Simulation summary

crystal  space group  method  calculated band gap [eV]
Zr₃IrPt₂Zn₃  P6̄2m  r2SCAN meta-GGA  0.00
La₃Cu₈Zn  P3m1  r2SCAN meta-GGA  0.00